Calculated properties

aluminum nitride, (Hf_Al–Zn_Al) defect complex, in the q = 0 charge state by r²SCAN -> Bader charge of Al (mean over 2 atoms 4.1 Å from the defect's centre) 2.41 e, Bader charge of N (one atom 4.4 Å from the defect's centre) -2.41 e, Bader charge of Al (mean over 2 atoms 4.4 Å from the defect's centre) 2.41 e, Bader charge of Al (one atom 6.3 Å from the defect's centre) 2.41 e